DFT results

Compound	Symmetry	Case	lab value	Functional	Result
orthorhombic SrCa2GeI2(103) slab	F222, No. 22	-	-	the study of adsorption in HSE06 (starting from r²SCAN+rVV10's structures)	CO adsorption energy (HSE06) -0.61 eV
tetragonal LaPt2Si(101) slab	I41/amd, No. 141	-	-	r²SCAN	γ_surf 1.21 J m⁻²
Mg2SbBr4	R-3m	-	-	HSE	theoretical direct gap Eg^dir 1.66 eV; theoretical fundamental gap including spin–orbit effects 0.63 eV
monoclinic Na5Mo2O8(OH)·H2O	P21/m, No. 11	-	-	HSE	formation enthalpy -1.79 eV per atom
trigonal Li3Nb6O11	P-3m1, No. 164	-	-	r²SCAN	compression modulus 124 GPa
monoclinic Tl2GeO3(100) slab	C2/c, No. 15	-	-	r²SCAN	γ_surf 0.22 J m⁻²
tetragonal Mg2CdS3	I4/mmm, No. 139	-	-	r²SCAN	ρ_calc 3.83 g/cm^3; energy relative to competing phases 51 meV per atom; cohesive energy Ec 3.55 eV per atom
Ag2S3	C2/c	-	-	r²SCAN+rVV10	ρ_calc 5.36 g/cm^3; energy relative to competing phases 109 meV per atom; cohesive energy Ec 3.10 eV per atom
orthorhombic ZnSO4	Pna21, No. 33	-	-	HSE06 with spin-orbit coupling where it matters, over all directions	electron effective mass m* 0.49 m0
NiAs-type MgSe	P63/mmc, No. 194	-	MgSe (zincblende, F-43m): band gap 4.0 eV	HSE	theoretical direct gap Eg^dir 3.42 eV
triclinic W4(N2H)(N3)23	P1, No. 1	-	-	HSE06+D3	theoretical fundamental gap including spin–orbit effects 1.71 eV; energy relative to competing phases 772 meV per atom
TaO	Pm-3m	species: Ag O2	-	r²SCAN	energy given off on taking up solid Ag 0 eV per Ag atom; first-step mass gain due to Ag uptake 0.0 %; energy release (−ΔE) on reactive uptake of O2 8.74 eV per molecule; first-step gravimetric O2 capacity 2.0 %